Calculated properties

Calculations on TaVN2 (P321) with PET-OMAD-S (machine-learned potential) yield a B0 of 296 GPa.
With BLYP, we obtain for BaSrLuAsO6 (F-43m, #216) an electron effective mass m* of 0.36 mₑ.
Calculations on Ga2TaAsO8 (Cmmm, #65) (-1.2% (010) biaxial strain) with DFT (PBEsol) yield a V/N of 10 A^3/atom.
With LAK, we obtain for D022 VNi3 (I4/mmm) a D(E) averaged from about 0.2 eV below to about 0.2 eV above EF of 0.590 states/eV per atom and a mean Fermi velocity ⟨vF⟩ of 2.973 10⁵ m/s.
Calculations on ordered In0.5Ga0.5As0.5Sb0.5 (P3m1, #156) with PET-MAD-S 1.6 (machine-learned potential) yield a V/N of 29 A^3/atom.
Calculations on ordered AlP0.4As0.6 (Cm, #8) with DFT (PBEsol) yield a V/N of 22 A^3/atom.
Calculations on PtZn3 (P4/mmm, #123) with hybrid DFT (HSE06) yield a D(E) averaged from about 0.2 eV below to about 0.2 eV above EF of 0.223 states/eV per atom and a mean Fermi velocity ⟨vF⟩ of 11.40 10⁵ m/s.
With hybrid DFT (HSE06), we obtain for ZrTa2GaC2 (P63mc, #186) a D(E) averaged from about 0.4 eV below to about 0.4 eV above EF of 0.248 states/eV per atom.
With DFT-LDA, we obtain for SnGe4C7 (P3m1, #156) a D(E) averaged from about 0.4 eV below to about 0.4 eV above EF of 0.170 states/eV per atom.
Calculations on Al4BAs3Sb2 (Cm, #8) with hybrid DFT (HSE06) yield a theoretical E_gap of 1.2 eV.
With hybrid DFT (HSE06), we obtain for Sn3Se4Te2 (P-3m1, #164) (remark: doubtful: it includes the strain energy of another functional's geometry) an enthalpy of formation of -0.3 eV per atom.
Calculations on SrAl3Si (I4mm, #107) with BLYP yield a V/N of 23 A^3/atom.
Calculations on Ca2ZrMnO6 (Fm-3m) with DFT (PBEsol) (remark: not the ground state; doubtful) yield a reciprocal of the direction-averaged inverse hole effective mass of 2.472 mₑ.
Calculations on TaMo3Ni2 (Fmm2, #42) with DFT (PBEsol) yield an enthalpy of formation of 0.0 eV per atom.
With DFT (PBEsol), we obtain for Pd7Li (Fm-3m) a V/N of 14 A^3/atom.
Calculations on ordered Y2Hf0.5Zr0.5N3 (C2/m, #12) (-1.2% (001) biaxial strain) with DFT (r2SCAN) yield a V/N of 13 A^3/atom.
Calculations on diindium pentatelluride (C2/m, #12) with HSE06+D3(BJ) yield an enthalpy of formation of -0.3 eV per atom. In experiments on In2Te5 (phase not stated), the formation enthalpy is -191.7 kJ/mol, or -0.2838 eV/atom.
Calculations on ordered V3Ge0.5Sn0.5 (Pm-3, #200) with DFT (PBEsol) yield a D(E) averaged from about 0.2 eV below to about 0.2 eV above EF of 1.488 states/eV per atom, a G_VRH of 47.90 GPa, a modulus of elasticity (Hill average) of 132.4 GPa, a second-order elastic constant C11 of 266.8 GPa, a second-order elastic constant C12 of 146.8 GPa and a second-order elastic constant C44 of 41.20 GPa.
Calculations on CaNi3In2 (P6/mmm, #191) with hybrid DFT (HSE06) yield a theoretical E_gap of 0.0 eV.
With DFT-LDA, we obtain for MgSrZnN2 (I4mm, #107) a D(E) averaged from about 0.2 eV below to about 0.2 eV above EF of 0.042 states/eV per atom.
With hybrid DFT (HSE06), we obtain for ordered Na0.5Li0.5BeSb (P-3m1, #164) (in the unit cell of NaLiBe2As2) a theoretical E_gap of 0.0 eV.
Calculations on Ca4Au4As3P (Cm) with PET-OMat-S+D3(BJ) (machine-learned potential) yield an enthalpy of formation of -0.9 eV per atom.
With r²SCAN+rVV10, we obtain for CrMn2Ni (Fm-3m, #225) (remark: doubtful: it includes the strain energy of another functional's geometry) an enthalpy of formation of 0.2 eV per atom.
With DFT (PBEsol), we obtain for elpasolite-type Cs2NaAlF6 ((001)-plane biaxial strain: +2%, cell clamped out of plane) a strain energy per atom of 3.244 meV atom⁻¹ and a mean biaxial stress (tension positive) of 1.551 GPa.
With DFT (r2SCAN), we obtain for TiNb5 (C2/m, #12) a frequency of the lowest Γ-point optical mode (negative values denote imaginary frequencies) of 107.2 1/cm.
Calculations on Ca2Y4SO7 (R3m, #160) (in the unit cell of Ca2In4SO7) with DFT (PBEsol) yield a frequency of the lowest Γ-point optical mode (negative values denote imaginary frequencies) of 49.78 1/cm, an average high-frequency dielectric constant of 4.266, a zero-frequency electronic refractive index (directional average) of 2.065 and a refractive index difference ne − no of 0.017.
Calculations on W8AlC3 (P422, #89) with DFT (PBEsol) yield an enthalpy of formation of 0.4 eV per atom.
Calculations on Ta6O (C2/m, #12) (+1.2% (001) biaxial strain) with DFT (PBEsol) yield a D(E) averaged from about 0.2 eV below to about 0.2 eV above EF of 0.513 states/eV per atom, a strain energy per atom of 4.607 meV atom⁻¹ and a mean biaxial stress (tension positive) of 3.869 GPa.
Calculations on ordered PbGe0.5Si0.5Te4 (C2/m, #12) with DFT (r2SCAN) yield a D(E) averaged from about 0.4 eV below to about 0.4 eV above EF of 0.319 states/eV per atom.
With DFT (PBEsol), we obtain for K2Mg2PBi (P4mm, #99) a G_VRH of 17.31 GPa, a modulus of elasticity (Hill average) of 42.37 GPa, a second-order elastic constant C11 of 62.05 GPa, a second-order elastic constant C12 of 7.55 GPa and a second-order elastic constant C13 of 14.01 GPa.
Calculations on CsTlGeCl5Br (Imm2) with PET-MAD-S 1.6 (machine-learned potential) (remark: without LO-TO splitting) yield a highest phonon wavenumber at q = 0 (without LO–TO splitting) of 295 1/cm.
Calculations on Ti6P (P-31m) with DFT (r2SCAN) yield an enthalpy of formation of -0.3 eV per atom.